DFT results

According to r²SCAN+rVV10, RbCeS2 (R-3m) (remark: without LO-TO splitting) has a top optical phonon of 249 cm⁻¹.
According to DFT-r2SCAN, Er3CuGeS7 (P63) (remark: without LO-TO splitting) has a top optical phonon of 422 cm⁻¹.
At the DFT-r2SCAN level, RbTl(SO4)2 (R32) (remark: has imaginary modes; without LO-TO splitting) shows a top optical phonon of 1262 cm⁻¹.
At the r²SCAN+U+rVV10 level, FeBAs2O6 (C2/c) (remark: without LO-TO splitting) shows a top optical phonon of 975 cm⁻¹.